Calculated properties

* bare a-InGaZnO₄, surface Zn atom (bonded to 4 O; 1.7 Å below the adsorbate-free surface's top heavy atom) beside reacted ZnEt2 (split into C2H5Zn (on O) and C2H5 (on In)), adsorbed at an areal density of 0.86/nm²: PBEsol ΔSCF on r2SCAN+rVV10 geometries (remark: its lab check passed, but had no case like this; one small patch, and a learned potential made the glass; other products may be lower) Zn 2p3/2 binding energy shift relative to the substrate peak 0.40 eV